PBE0-D3(BJ) gives the gas-phase reaction Pd(MeCp)(allyl) → Pd(MeCp) + allyl a shortest Pd-C bond to the ligand that leaves, measured in the reactant before dissociation of 2.066 Å, a largest Pd-C separation between the centre and the leaving ligand in the reactant of 2.122 Å, a total Wiberg-Mayer bond order to the dissociating ligand of 1.32, a Bader charge of the leaving ligand in the reactant of -0.08 e and a ΔE_elec for dissociation into unrelaxed fragments of 357 kJ/mol.